Computed values

Zn<sub>3</sub>SeTe<sub>2</sub>(11-20) in P3m1, 8.5 Å thick film by HSE06@PBE -> calculated smallest direct gap 2.562 eV
Co<sub>3</sub>Fe<sub>2</sub>Ni(110) in Pmm2, 6.0 Å thick film by DFT-PBEsol -> work function 5.11 eV
ordered Cd<sub>0.5</sub>Mg<sub>0.25</sub>Zn<sub>0.25</sub>S<sub>0.75</sub>Te<sub>0.25</sub> in Pm by DFT-PBE -> volume 26.2 Å³/atom
In4GaTe5 in R-3m by PW91 -> formation energy -0.31 eV/atom